rev-vdW-DF2//r²SCAN+rVV10 run on bare (0001) face of ruthenium, reaction AlMe3 → AlCH3* + CH3* + CH3* (in which further bonds part too; AlMe3 = trimethylaluminium), 1.01 nm² surface unit cell (remark: not checked against measurements; other bonds change too) finished: energy change from isolated reactants to adsorbed products, surface annealed = -2.96 eV
optB88-vdW//rev-vdW-DF2 run on surface reaction HI(ads) → H(ads) + I(ads) on Mo(110) (remark: not checked against measurements) finished: reaction energy E_rxn, non-interacting separate adsorbates = -2.44 eV